DFT results

When the reaction RuO(MeCp)* → Ru(MeCp)* + O* on Ru(0001) is calculated with r2SCAN+rVV10//rev-vdW-DF2 (remark: the same calculation in rev-vdW-DF2 missed its lab check), the barrier height from the adsorbed reactant to the transition state is 0.18 eV.